First-principles data

Calculations on titanium tungsten oxide (TiWO5) in Pmma with CHGNet 0.3.0 (machine-learned potential) yield a cell volume per atom of 12.1 Å3/atom.
Calculations on palladium chromium oxide (PdCrO2) in C2/m (ε_biax = -1.5% in the (001) plane) with DFT (PBE) yield a cell volume per atom of 11.1 Å3/atom.
With DFT (PBEsol), we obtain for the Ti-Cu-Al compound Ti2CuAl2 in R3m a cell volume per atom of 15.5 Å3/atom.
With rev-vdW-DF2, we obtain for calcium tin iodide (Ca3SnI8) in P3m1 a cell volume per atom of 40.3 Å3/atom.